Calculated properties

(110)-oriented Li2 Si1 Zn1 surface (F-43m), 6.3 Å thick layer
functional: HSE06
calculated band gap: 0.00 eV

ordered Ba0.25Sr0.75ZrO3 (Pm), La_Zr center (site 1 of 2), 1 in every 8 substituted
functional: PBEsol
remark: doubtful
energy of substitution: 4.18 eV

SiGe (P-6m2)
functional: GLLB-SC
calculated direct band gap: 0.893 eV

MnCoSn4, (100) film, about 10 Å thick, with Al for the outermost Sn
functional: r2SCAN
calculated band gap: 0.00 eV

Al1 Sn2 Y1 (P4/mmm), Y_Al^0 center, 32-atom supercell
functional: r2SCAN
average outward relaxation of the first-neighbor shell around the defect: 0.070 Å
maximum host-atom displacement: 0.251 Å

Al5 Co2 Ni1 Ru2 (Amm2)
functional: MACE-MPA-0 (machine-learned potential)
Voigt–Reuss–Hill shear modulus: 108.6 GPa
Young's modulus E in the Hill approximation: 273.4 GPa
isotropic Poisson ratio (VRH): 0.258
longitudinal sound velocity vl (polycrystalline): 6.999 km s⁻¹
polycrystalline transverse sound velocity: 3.995 km s⁻¹
Debye characteristic temperature from elastic data: 569.1 K

MgAgZn2 (I-4m2), neutral Zn-on-Ag antisite, 32-atom cell
functional: r²SCAN+SOC
density of states within about 0.4 eV of the Fermi energy: 0.254 states/eV per atom

Ba1 Mo2 O6 (P-31m)
functional: PBEsol
density of states within about 0.4 eV of the Fermi energy: 0.460 states/eV per atom
DOS spin polarization near EF: 51.30 %
largest on-site spin moment: 0.871 μB

MnPt3O8 (R-3m), sheet, 2 layers
functional: HSEsol
remark: not the ground state
E_vac − E_CBM: 5.86 eV

Ni2 Ti2 Zn3 (R-3m)
functional: PBEsol
remark: without LO-TO splitting
highest phonon wavenumber at q = 0 (without LO–TO splitting): 296 cm-1

(11-20)-oriented Al1 N4 Nb1 W2 surface (P3m1), 6.0 Å thick layer
functional: r²SCAN+SOC
E_vac − E_CBM: 3.56 eV

(110)-oriented Cu1 Ni1 Sc1 surface (I4mm), 4.5 Å thick layer
functional: PBEsol
surface energy γ: 1.30 J m⁻²

Ag1 Au3 La2 Si4 (P-4m2), O_i^0 center, 30-atom supercell
functional: HSE06
density of states within about 0.4 eV of the Fermi energy: 0.264 states/eV per atom

Au1 Pd5 (Cmmm)
functional: EAM (force field)
volume per atom: 15.1 Å3/atom

(100)-oriented Hf5 N5 Ti1 surface (C2/m), 9.4 Å thick layer
functional: optB88-vdW
density of states within about 0.2 eV of the Fermi energy: 0.486 states/eV per atom

(10-10)-oriented Al3 Sc3 Si2 Zn1 surface (P-62m), 5.8 Å thick layer
functional: HISS
calculated band gap: 0.00 eV

HfSnGe2O8 (Cmmm), (100) surface, 9.7 Å film
functional: HSE06
E_vac − E_CBM: 6.35 eV

In1 V2 (I4/mmm)
functional: HISS
volume per atom: 15.5 Å3/atom

(10-10)-oriented Au1 Ni2 Pt1 Sc4 surface (R-3m), 5.3 Å thick layer
functional: HSE03
electron work function: 3.35 eV

(110)-oriented As2 Ga1 K2 Li1 surface (Cmce), 9.6 Å thick layer
functional: GAM
remark: doubtful: it includes the strain energy of another functional's geometry
surface energy γ: 0.31 J m⁻²

Co1 Ga1 Mn1 Pt1, (110) slab, approximately 8 Å thick, with Ir on the outermost Co sites
functional: r2SCAN
total magnetic moment per atom: 1.23 Bohr magnetons per atom

(110)-oriented Cu1 Mn1 Se3 Sr1 surface (Cmcm), 3.7 Å thick layer
functional: PBEsol
total magnetic moment per atom: 0.67 Bohr magnetons per atom

Mo2 S8 Ta1 Zr1 (Pmm2), W_Mo center (site 1 of 2), 1 in every 4 substituted
functional: rev-vdW-DF2
density of states within about 0.4 eV of the Fermi energy: 0.520 states/eV per atom

LaTe2S (Cmcm), sheet, 2 layers
functional: r²SCAN+D3(BJ)
remark: doubtful
electron work function: 4.88 eV